Calculated properties

CaSrSb (space group Pnma, no. 62) by r2SCAN+rVV10 -> largest atomic moment 0.20 μB, magnetisation 0.12 T, size of the spin polarisation at Fermi level 97 %, lead of parallel spins over the best other order 5 meV per magnetic atom
FeSeI (space group I2_12_12_1, no. 24) by r2SCAN+rVV10 -> largest atomic moment 3.39 μB, magnetisation 0.00 T, lead of parallel spins over the best other order -484 meV per magnetic atom
V2Ni5O8F4 (space group P-1, no. 2) by r2SCAN+rVV10 -> largest atomic moment 1.65 μB, magnetisation 0.00 T, lead of parallel spins over the best other order -5 meV per magnetic atom
KGdSiTe4 (space group P21) by r2SCAN+rVV10 (remark: the magnetic order is undecided) -> largest atomic moment 7.05 μB, magnetisation 0.34 T, lead of parallel spins over the best other order 0.0 meV per magnetic atom
LiMn2O3(OH)3 (space group Cm) by r2SCAN -> largest atomic moment 2.42 μB, magnetisation 0.00 T, lead of parallel spins over the best other order -17 meV per magnetic atom
GdCuPb (space group P63/mmc) by r2SCAN -> largest atomic moment 7.19 μB, magnetisation 0.00 T, size of the spin polarisation at Fermi level 0.0 %, lead of parallel spins over the best other order -7 meV per magnetic atom
CoK3F6 (space group P2_1/c, no. 14) by r2SCAN+U (remark: the magnetic order is undecided) -> largest atomic moment 3.16 μB, magnetisation 0.00 T, lead of parallel spins over the best other order 0.0 meV per magnetic atom
NiLiAsO4 (space group Cmcm, no. 63) by r2SCAN+U -> largest atomic moment 1.72 μB, magnetisation 0.00 T, lead of parallel spins over the best other order -7 meV per magnetic atom
Sn4Ni4VTi3 (space group P-43m, no. 215) by r2SCAN -> largest atomic moment 1.60 μB, magnetisation 0.06 T, size of the spin polarisation at Fermi level 92 %, lead of parallel spins over the best other order 23 meV per magnetic atom
LaMnC2 (space group Pmc21) by r2SCAN -> largest atomic moment 2.67 μB, magnetisation 0.47 T, size of the spin polarisation at Fermi level 18 %, lead of parallel spins over the best other order 54 meV per magnetic atom
Mn2Co4GaTe (space group P4/mmm) by r2SCAN -> largest atomic moment 3.49 μB, magnetisation 1.29 T, size of the spin polarisation at Fermi level 93 %, lead of parallel spins over the best other order 178 meV per magnetic atom
IrFeSr2O6 (space group C2/m, no. 12) by PBE+U -> largest atomic moment 3.83 μB, magnetisation 0.18 T, size of the spin polarisation at Fermi level 96 %, lead of parallel spins over the best other order -25 meV per magnetic atom